* ErCuSi (space group P6<sub>3</sub>/mmc): DFT (PBEsol) (remark: doubtful) density of states within about 0.4 eV of the Fermi level 1.689 states/eV per atom
* PtCu<sub>6</sub> (space group R-3m), substitutional Au on the Pt site, substituted fraction x = 1/4: SG4 density of states within about 0.4 eV of the Fermi level 0.307 states/eV per atom
* ZrNi<sub>4</sub>Ag (space group F-43m): vdW-DF-C09 density of states within about 0.4 eV of the Fermi level 0.778 states/eV per atom
* Sc<sub>3</sub>PdGa<sub>5</sub> (space group P-62m), substitutional Pb on the Ga site (12-fold site), 6.67% Pb doping: optB88-vdW density of states within about 0.4 eV of the Fermi level 0.352 states/eV per atom
* TaNb<sub>4</sub>Si<sub>3</sub> (space group C2/c), neutral antisite Nb on the Ta sublattice, calculated in a cell of 32 atoms: DFT (PBEsol) density of states within about 0.4 eV of the Fermi level 0.553 states/eV per atom
* AuAl<sub>7</sub> (space group Fm-3m), neutral Al vacancy (next to 10 Al and 2 Au), calculated in a cell of 64 atoms: hybrid DFT (HSE06) (remark: doubtful) density of states within about 0.4 eV of the Fermi level 0.331 states/eV per atom
* Ga5AlN5As (space group Cm), neutral As-on-Ga antisite (site 5 of 5), 36-atom cell: DFT (PBEsol) density of states within about 0.4 eV of the Fermi level 0.072 states/eV per atom
* Mg<sub>3</sub>HfIn<sub>4</sub> (space group C2/m), substitutional Zn on the In site, substituted fraction x = 1/16: DFT (PBEsol) density of states within about 0.4 eV of the Fermi level 0.459 states/eV per atom